Simulation summary

RPBE//r2SCAN+rVV10 predicts that the reaction H(g) → H(surface) on NbN(100) surface carrying 2.6 adsorbed hydrogen atoms per nm², with no adsorbates beforehand (0.78 nm² supercell) (remark: not checked against measurements) has a mean reaction energy (from zero up to this coverage) of -2.13 eV. DD-r2SCAN gives a C$_\text{O}$-La$_\text{Hf}$ pair in monoclinic HfO$_2$ (4-coordinate O site, mean O–Hf bond length 2.20 Å, spin-only moments 0 μB (charge -1) and 1 μB (charge -2), charge -2 in a higher-lying local minimum) (remark: a lower electronic state was found; the host also self-traps holes; such values missed their lab check) an emission width at 0 K (hole capture at charge -2) of 0.44 eV. RPBE predicts that substitutional Ti on Ir sites at the IrAl(110)/O-terminated α-quartz SiO$_2$(0001) coincidence interface (solute coverage 1 atom per 1.27 nm², 10:6 coincidence cell, 0° rotation, SiO$_2$ strained 1.4% and -0.6%) (remark: not checked against measurements; an idealized interface, with no sites tried inside the SiO2; the partner has distorted) has a segregation energy from a substitutional site in bulk IrAl (negative if bound) (most stable site) of -4.25 eV. rev-vdW-DF2 gives MoO$_2$Br$_2$(ads) → MoOBr$_2$(ads) + O(ads) on Mo(110) at a Si precoverage of 10.7 nm⁻² (supercell area of 1.12 nm²) (remark: this method missed its lab check on clean surfaces' barriers; an adsorbed state may be short-lived) an activation barrier from the adsorbed reactant of 0.67 eV. HISS predicts that an O vacancy occupied by a single H atom in amorphous In-Ga-Sn-O (In:Ga:Sn = 4:1:1) (site-averaged, E$_F$ at the CBM, relative to ½O$_2$ and ½H$_2$) (remark: a learned potential made the glass; not checked against measurements) has a formation energy (charge +1) of 3.35 eV. r2SCAN+rVV10 with HSE06 band edges + a hydrogenic model with r2SCAN's band mass gives a Pb$_\text{Bi}$ center in BiSbTe$_3$ (space group P2/m, no. 10) (ordered alloy, under the most favorable growth conditions for the defect, Δμ_Pb = -0.97 eV and Δμ_Bi = -0.67 eV relative to the elemental phases) (remark: an unsure finite-size correction; not checked against measurements) a formation energy with Fermi level at valence band top (charge 0) of 0.28 eV. HSE06 gives Ge on Zr's site next to Ge on Zr's site in monoclinic ZrO2 (space group P21/c) (charge -1, spin 1/2, about C1 symmetry, nucleus: O with 1 Ge at 1.83 Å and 2 Zr at 2.11 to 2.18 Å, 1.83 Å from the atom with the most spin) (remark: this charge is never the stable one) a principal ¹⁷O hyperfine value (smallest in size) of -39.9 MHz, a principal ¹⁷O hyperfine value (middle in size) of -40.4 MHz, a principal ¹⁷O hyperfine value (largest in size) of -74.2 MHz and a core-polarization part of the isotropic ¹⁷O hyperfine coupling of 8.46 MHz. GGA-PBEsol gives diffusion of the Si vacancy along the coincidence interface of tetragonal WSi2(110) with Ta-terminated WC-type TaN(0001) (4:9 surface unit cells, twist angle 0.2°, in-plane strain in TaN of 3.1% and 2.3%) (remark: the same calculation in r2SCAN missed its lab check; an idealized interface) a migration barrier in the easiest direction minus the bulk's, plus the segregation energy of -0.48 eV.